Calculated properties

DD-PBE0 on HSE06 geometries run on MgO [Fm-3m], N on O's site next to a vacancy of O, charge 0, spin 1/2, about C2v symmetry, nucleus: O with 6 Mg at 2.06 to 2.14 Å, 3.68 Å from the atom with the most spin, mean of 4 alike finished: isotropic ¹⁷O hyperfine constant A_iso = -8.11 MHz, uniaxial hyperfine constant b of the oxygen-17 nucleus (A∥ = a + 2b) = -2.02 MHz, ¹⁷O nuclear quadrupole coupling e²Qq/h = 0.71 MHz, local spin population from Voronoi analysis = 0.012 electrons
r2SCAN+rVV10 run on shorted capacitor of wurtzite Al0.67Sc0.33N (0001) on Mo(110) and under Ru(0001), 8 cation planes thick, ordered alloy with zigzag chains of the rarer cation, bcc Mo and hcp Ru strained to fit the film, abrupt single-domain model, polarized toward the top interface, planes counted from the interface that the polarization points away from (remark: not checked against measurements) finished: out-of-plane polar displacement of cations relative to anions in cation layer 7 = 0.53 Å, out-of-plane polar displacement of cations relative to anions in cation layer 8 = 0.56 Å
r²SCAN run on ruthenium monoaluminide (RuAl) [Pm-3m, No. 221], decohesion at a (110) layer of silicon atoms substituting for ruthenium, Si at 1.99 atoms per nm² = 1 per 4 primitive cells of the plane, no net charge, fracture between atomic planes spaced 2.11 Å, Ru+Al-terminated on both sides (remark: r2SCAN probably overstates the clean faces' magnetism) finished: cleavage stress σ at an opening of 0.25 Å (unrelaxed) = 25.4 GPa, cleavage stress σ at an opening of 0.45 Å (unrelaxed) = 32.4 GPa, cleavage stress σ at an opening of 0.54 Å (unrelaxed) = 32.9 GPa, cleavage stress σ at an opening of 0.65 Å (unrelaxed) = 32.2 GPa, cleavage stress σ at an opening of 0.9 Å (unrelaxed) = 27.3 GPa, cleavage stress σ at an opening of 1.4 Å (unrelaxed) = 15.3 GPa
HSE06 on r2SCAN geometries run on strontium difluoride (SrF2) [Fm-3m, No. 225], fluorite, sheared on the (001) plane in the [100] direction, all other stresses relaxed to zero (remark: past the first instability in r2SCAN; on a coarse k-mesh that may miss the band edges) finished: E_g at the highest stress reached with r2SCAN = 7.95 eV
HSE06 ΔSCF on r2SCAN geometries run on amorphous 3:1:2 indium-gallium-zinc oxide, O atom (neighbours Ga at 1.93 Å (which has 4 O), Zn at 1.98 Å (4 O), In at 2.27 Å (5 O), In at 2.31 Å (6 O); 2.77 Å from the defect) at an O vacancy (charge +2; the missing O was bonded to 2 In, 1 Ga and 1 Zn; nearest metals In at 1.9 Å, Ga at 2.0 Å, In at 2.6 Å, In at 2.9 Å and Zn at 3.2 Å) (remark: not checked against measurements; a learned potential made the glass; includes a lasting rearrangement of the glass; without the cell's charged background, about 0.2 eV higher per unit of positive charge) finished: O 1s binding energy relative to the average for oxygen in the defect-free film = 0.76 eV
binary-encounter-Bethe (BEB) theory on Hartree-Fock orbitals with an ωB97M-V threshold run on gaseous W(O)Et4, name: tetraethyloxotungsten (remark: not checked against measurements) finished: electron-impact total ionization cross section (TICS) at 10 eV = 0.241 Å², electron-impact total ionization cross section (TICS) at 12 eV = 0.881 Å², electron-impact total ionization cross section (TICS) at 15 eV = 3.04 Å², electron-impact total ionization cross section (TICS) at 20 eV = 9.14 Å², electron-impact total ionization cross section (TICS) at 30 eV = 18.3 Å², electron-impact total ionization cross section (TICS) at 50 eV = 26.1 Å²
GGA-PBEsol run on platinum (Pt) [Fm-3m, No. 225], Pt-site Ru impurity at the 60° dislocation (b = 1/2⟨110⟩), 1/2⟨110⟩(111) slip system, dislocation line along ⟨110⟩, one defect every 8.3 Å along the dislocation finished: nearest-neighbor distance of Ru in the bulk = 2.74 Å, Löwdin atomic charge on Ru (bulk) = 0.12 e
PBEsol on HSE06 geometries run on wurtzite aluminium nitride, substitutional Y on the Al site adjacent to substitutional Y on the Al site, charge -1, spin 1/2, about Cs symmetry, nucleus: Al with 4 N at 1.82 to 1.91 Å, 3.13 Å from the atom with the most spin, mean of 2 alike (remark: the isotropic part lacks core polarization) finished: isotropic ²⁷Al HFCC = 30.1 MHz, ²⁷Al dipolar hyperfine coupling b (A_∥ = a_iso + 2b) = 0.70 MHz
rev-vdW-DF2 run on IrCp(CO)2 adsorbed on Ir(111) precovered with 3.7 NH per nm², lateral cell area: 1.61 nm² (remark: an adsorbate's ring lies on the surface, and has nearly left its metal; the layer has a lower arrangement that the search missed; the search may have missed a lower arrangement of the layer) finished: net atoms-in-molecules (AIM) charge of the adsorbate = -0.43 e, change in work function due to adsorption = 0.10 eV, wavenumber of the stiffest harmonic adsorbate mode = 3081 cm^-1
r2SCAN+rVV10 run on clean monoclinic HfO2(-111) surface, gain peak (mostly the antisymmetric deformation of CH3 bonded to N; the higher in wavenumber of 2 such) in the infrared difference spectrum (after less before, reacting groups only, field normal to the surface, 20 cm-1 line width) of the step SiMe2(NMe2)2 → SiMe2(NMe2)* + NMe2*, A_cell = 1.3 nm² (remark: not checked against measurements; the product may have lower forms) finished: ΔI_IR gained per cell (equal-height single line) = 7.6 km/mol
r²SCAN run on platinum dialuminide (PtAl2) [Fm-3m, No. 225], fluorite, sheared on the (001) plane in the [110] direction, all other stresses relaxed to zero (remark: past the first instability in r2SCAN) finished: interatomic distance of the Al-Al neighbours stretched most by the load at 31.5% strain in shear = 3.498 Å, interatomic distance of the Al-Al neighbours stretched most by the load at 35% strain in shear = 3.540 Å, interatomic distance of the Al-Al neighbours stretched most by the load at 38.5% strain in shear = 3.582 Å, interatomic distance of the Al-Al neighbours stretched most by the load at 42% strain in shear = 3.607 Å, interatomic distance of the Al-Al neighbours stretched most by the load at 42.9% strain in shear = 3.624 Å
ωB97X-D3(BJ) run on gas-phase ligand exchange via proton transfer HfCl4 + (CH3)3CNH2 → Hf((CH3)3CNH)Cl3 + HCl finished: entropy of activation at 298 K with respect to the free reactants (singlet channel, 1 bar standard state) = -161.4 J/(mol K), change in zero-point energy on going from the free reactants to the singlet transition state = -8.7 kJ mol⁻¹
r²SCAN run on rhombohedral lanthanum aluminium oxide [R-3c, No. 167], H at an interstitial site adjacent to substitutional Si on the Al site, net charge 0 e (remark: such values missed their lab check) finished: O 1s BE shift vs. defect-free bulk in the initial-state approximation (single atom 3.1 Å from the defect centre, higher-valued of 2 environments at this distance) = 0.35 eV, ΔE_B(O 1s) w.r.t. perfect bulk (initial-state approx., 1 atom, 3.2 Å from defect center) = 0.03 eV, ΔE_B(O 1s) w.r.t. perfect bulk (initial-state approx., 1 atom, 3.3 Å from defect center) = 0.12 eV, ΔE_B(O 1s) w.r.t. perfect bulk (initial-state approx., 1 atom, 3.4 Å from defect center) = -0.42 eV
transition-state theory on rev-vdW-DF2//r2SCAN+rVV10 run on θ-TaN(0001) terminated by a full layer of NH at the sites of the next N layer, reaction N-Ta(NtBu)(NEt2)2* + H → N-Ta(NtBu)(NEt2)* + HNEt2 (ligand's removal by a hydrogen atom; following N-H* + Ta(NtBu)(NEt2)3 → N-Ta(NtBu)(NEt2)2* + HNEt2; the grafted Ta is bonded to one N of the surface), lateral cell area of 0.89 nm² (remark: not checked against measurements; its electronic state is in doubt) finished: log10 of the rate constant in s⁻¹ from the adsorbed state at 100 °C = 1.6, log10 of the rate constant in s⁻¹ from the adsorbed state at 200 °C = 4.1, log10 of the rate constant in s⁻¹ from the adsorbed state at 300 °C = 5.7, log10 of the rate constant in s⁻¹ from the adsorbed state at 400 °C = 6.9
HSE06 on r2SCAN geometries run on a-GaZnO (Ga:Zn = 5:1), O atom (bonded to 2 Ga and 1 Zn at 1.82 to 2.06 Å), sample 7, generated by quenching, no defect introduced (remark: such values missed their lab check; a learned potential made the glass) finished: nuclear quadrupole coupling constant C_Q of ¹⁷O = 4.65 MHz
HSE06 run on silicon carbodiimide nitride (Si2CN4) [Aea2, No. 41], substitutional Pd on the Si site finished: r_min(Pd–N), charge state q = +1 = 1.93 Å, off-center displacement of Pd (charge state +1) = 0.36 Å, r_min(Pd–N), charge state q = 0 = 1.96 Å, off-center displacement of Pd (charge state 0) = 0.39 Å, r_min(Pd–N), charge state q = -1 = 1.99 Å, off-center displacement of Pd (charge state -1) = 0.47 Å
transition-state theory on HSE06-D3(BJ)//r2SCAN+rVV10 run on clean GaN(10-10), reaction NH3(g) → NH2* + H* (dissociative adsorption; NH2 goes to the In atom and H to the N atom) at two bonded surface atoms (bare In and bare N), 1.32 nm² cell (remark: r2SCAN+rVV10 missed its lab check on barriers) finished: log10 of the rate constant in s⁻¹ from the adsorbed state at 700 °C = 9.4, log10 of the rate constant in s⁻¹ from the adsorbed state at 900 °C = 10.1, log10 of the rate constant in s⁻¹ from the adsorbed state at 1100 °C = 10.6
r2SCAN ΔSCF on r2SCAN+rVV10 geometries run on hydroxylated hexagonal La2O3(0001), with 10.0 OH per nm², surface O atom (bonded to 3 La, and to Al of the adsorbate; 0.8 Å below the adsorbate-free surface's top heavy atom) beside the adsorbed product of the step O-AlMe2* + H2O → O-AlMe(OH)* + CH4 (earlier: AlMe3 monomer binds at O-H and loses Me as CH4), coverage 0.83 per nm² (remark: its lab check passed, but had no case like this; one of several forms of this termination; the surface is metastable, as it has a lower form; the substrate's O line converged slowly; the product may have lower forms) finished: initial-state contribution to the O 1s core-level shift relative to the substrate peak = 0.13 eV
DD-PBE0 on HSE06 geometries run on α-Al2O3 [R-3c], Y on Al's site next to Zn on Al's site, charge 0, spin 1/2, about C1 symmetry, nucleus: Y with 8 O at 2.07 to 3.04 Å, part of the defect, 4.19 Å from the atom with the most spin (remark: the isotropic part lacks core polarization) finished: ⁸⁹Y isotropic hyperfine coupling constant = -7.59 MHz, anisotropic ⁸⁹Y hyperfine parameter b (A∥ = a + 2b) = -2.24 MHz
HSE06 on r2SCAN+rVV10 geometries run on polar orthorhombic (Pca21) ZrO2 with Ba on 3.12% of the cation sites and Ta on 6.25% of the cation sites, stress-free, one quasi-random Zr29Ta2BaO64 cell, uniform polarization reversal with the polar and spacer layers swapping roles (remark: not checked against measurements) finished: polarization switching barrier = 34.5 meV per formula unit
r2SCAN+rVV10 run on rock salt AlN with In on 4.17% of the cation sites and Y on 4.17% of the cation sites, stress-free, one quasi-random Al44In2Y2N48 cell finished: Bader charge of Al (average) = 2.54 e, Bader charge of Y (average) = 1.97 e, Bader charge of In (average) = 1.74 e, Bader charge of N (average) = -2.48 e
r2SCAN+rVV10 run on bare (0001)-oriented Ru, band of the symmetric Ru-Si stretch of Si bonded to three Ru (one mode per cell) at the reacting site after the step SiH2* → SiH* + H* (earlier: SiH4 dissociates at its bond to H, then the fragment gives H to the face), A_cell = 1.0 nm² (remark: one H had left the Si atom beforehand, which the equation doesn't show; the product may have lower forms) finished: ⟨d⟩ of the stretching bonds = 2.341 Å, interatomic force constant along the bond axis, from the Cartesian Hessian = 6.7 eV/Å²
r2SCAN ΔSCF on r2SCAN+rVV10 geometries run on α-cristobalite SiO2(101) slab with single (Q3) silanols at a coverage of 4.9 nm⁻², C atom (in C4FeO4; bonded to O and Fe; one of 4 alike) of the adsorbed product of the step Fe(CO)5 → Fe(CO)4* + CO, 0.61 nm⁻² coverage (remark: its lab check passed, but had no case like this; the product may have lower forms; less sure, as electrons probably drifted into a level that the hole pulls down) finished: C 1s BE (vs. E_vac of the adsorbate-free surface, one-point calibration to experiment) = 292.44 eV
r²SCAN run on carborundum (SiC) [P6_3mc, No. 186], decohesion between adjacent (0001) planes, wurtzite, cleaved between planes 1.90 Å apart, Si-terminated on one face and C-terminated on the other finished: unrelaxed separation energy at an opening displacement of 1.05 Å = 4.986 J m⁻², unrelaxed separation energy at an opening displacement of 1.4 Å = 6.276 J m⁻², unrelaxed separation energy at an opening displacement of 1.9 Å = 7.046 J m⁻², unrelaxed separation energy at an opening displacement of 2.6 Å = 7.409 J m⁻², unrelaxed separation energy at an opening displacement of 3.6 Å = 7.545 J m⁻²